DFT (r2SCAN) run on Zr2ZnGa3 (space group R-3m), neutral Zn on the Ga site, 24 atoms per supercell, pure elements as reference finished: ΔEf = 0.20 eV
DFT (r2SCAN) run on LaNi2Al3 (space group P6/mmm), neutral Ni on the Al site, 36-atom supercell finished: electronic DOS in a window of about ±0.4 eV centered on the Fermi energy = 0.659 states/eV per atom
DFT (r2SCAN) run on (110)-oriented TaNb2W3 surface (space group P4/mmm), t_film = 4.5 Å finished: average nearest-neighbor distance = 2.657 Å, slab thickness between the outermost nuclei = 2.344 Å, shortest interatomic distance d_min = 2.653 Å
DFT (r2SCAN) run on Ca6SiGeO2 (space group Fm-3m) (remark: doubtful: the cell and its end members may not have kept one structure) finished: mixing energy relative to Ca3GeO and Ca3SiO in the Pm-3m structure = -0.003 meV atom⁻¹
DFT (LDA) run on (100)-oriented FePd3Cu surface (space group Cmcm), t_film = 7.8 Å finished: largest local magnetic moment (spin contribution) = 3.363 μB
SG4 run on (11-20)-oriented ruthenium surface (space group R-3m), t_film = 5.4 Å finished: work function φ = 4.45 eV [lab value: Ru (hexagonal close packed, P63/mmc): work function = 4.71 eV]
DFT-PBEsol run on (100)-oriented perovskite LuGaO3 surface, t_film = 8.3 Å finished: ionisation energy = 6.21 eV
SevenNet-0 (machine-learned potential) run on (11-20)-oriented YScAsTe surface (space group R3m), t_film = 4.0 Å finished: surface energy σ = 0.69 J/m²
hybrid DFT (HSE06) run on (001)-oriented BaCa2Sn surface (space group Cmcm), t_film = 18.0 Å finished: electronic DOS in a window of about ±0.2 eV centered on the Fermi energy = 0.646 states/eV per atom
DFT-PBEsol run on Ca2Co4Ge3P (space group P4mm), neutral Ge on the P site, 40 atoms per supercell, pure elements as reference finished: ΔEf = 1.10 eV
DFT-PBEsol run on Hf2NbAl (space group Cmcm) finished: B0 = 129 GPa
DFT (r2SCAN) run on Rb2Cu2STe (space group Amm2), neutral Cu-on-Te antisite, 36-atom cell, from the pure elements finished: ΔEf = 4.26 eV